Simulation summary

Calculations on a (100)-oriented surface of Al5Ti (Cmmm) (film 7.9 angstroms in thickness) with BEEF-vdW yield a density of electronic states g(E) within roughly 0.2 eV on either side of the Fermi level of 0.673 states/eV per atom.
With optB88-vdW, we obtain for HgPbK2Cl6 (R3) a calculated width of the largest electronic gap close to E_F of 1.806 eV and a calculated HOMO-LUMO gap of 1.806 eV.
With DFT-PBEsol, we obtain for a (11-20) film of SrLaZn2Si2 (about 8 Å thick (on the ordered crystal's own axes), with Y for the outermost La) a mean NN distance of 2.627 Å, a separation of the outermost nuclei along the surface normal of 6.455 Å and a distance from a substituted site to the nearest host atom in the film of 2.940 Å.
Calculations on the (110) surface of Zr4TiZn5 (P4/mmm) (4.6 Å film) with DFT (LDA) yield a calculated band gap of 0.00 eV.
With DFT (r2SCAN), we obtain for a (110)-oriented surface of Pb6S5Te (P2/m) (film 3.7 angstroms in thickness) a valence band maximum below the vacuum level of 4.37 eV.
Calculations on a Hf_In center (site 2 of 5) in Al2In5PAs6 (Imm2) (on 1 of 10 sublattice sites) with SevenNet-l3i5 (machine-learned potential) yield a ΔE_sub of -0.32 eV.
With rVV10, we obtain for a sheet of Pt4VS3Se7 (Cm) (2L) (remark: doubtful) a valence band maximum below the vacuum level of 5.09 eV.
Calculations on a Mo_Ga center in GaS (gallium(II) sulfide) (R-3m) (on 1 of 14 sublattice sites) with r2SCAN+D3(BJ)-ATM yield a ΔE_sub of 3.09 eV.
Calculations on Al4PAsSb2 (Cm) with DFT-PBEsol yield an incompressibility of 65 GPa.
With DFT-PBEsol, we obtain for a Br_Te center (7-fold site) in Au2CuTe4 (C2/m) (on 1 of 16 sublattice sites) a density of electronic states g(E) within roughly 0.4 eV on either side of the Fermi level of 0.482 states/eV per atom.
Calculations on a Cr_Ru center in L12 Ru3Nb (Pm-3m) (on 1 of 24 sublattice sites) with DFT-PBEsol yield an a of 3.850 Å, a mean dopant-site bond length (CN = 12) of 2.717 Å and an atomic volume change ΔΩ/Ω_0 of -0.124 %.
With MACE-MPA-0 (machine-learned potential), we obtain for an Al_Ag^{0} center (next to 4 Ag and 6 Al) in Al7Ag5Y (C2) (pure-element reservoirs, 26-atom supercell) a ΔE_f of 0.20 eV.
With DFT (r2SCAN), we obtain for Al4GaInAs6 (Cm) a formation energy from the elements of -0.55 eV atom⁻¹.
With DFT (r2SCAN), we obtain for a V_F^{0} center in SnRaF6 (R-3) (supercell of 24 atoms) (remark: doubtful: two programs disagree under PBEsol) a maximum site-projected spin moment of 0.154 μB.
With DFT (r2SCAN), we obtain for a V_Si^{0} center (5-fold site) in Ir4La2GeSi3 (P-4m2) (supercell of 30 atoms) a density of electronic states g(E) within roughly 0.4 eV on either side of the Fermi level of 0.464 states/eV per atom.
Calculations on AlIn2PAs2 (P-3m1) with hybrid DFT (HSE06) yield a density of electronic states g(E) within roughly 0.4 eV on either side of the Fermi level of 0.369 states/eV per atom.